Formula, Space group, Functional, Machine-learning force field (MLFF) adsorption energy ΔE_ads of S at a geometry relaxed only with the MLFF [eV]
FeNi7(111) surface, #225, "learned potential, on a structure that it relaxed and DFT didn't", -1.98